Compound	Case	Method	Remark	Cu 2p3/2 core-level binding energy relative to EF (calibrated against one experimental peak) [eV]	Cu 2p3/2 BE shift from the substrate signal [eV]
bare Cu(111) surface	surface Cu atom (bonded to 9 Cu, and to P of the adsorbate; level with the adsorbate-free surface's top heavy atom) beside reacted POCl3 (split into Cl2OP (on Cu) and Cl (on Cu)), at a coverage of 1.14/nm²	RPBE ΔSCF on r2SCAN+rVV10 geometries	its lab check passed, but had no case like this; other products may be lower	933.18	0.37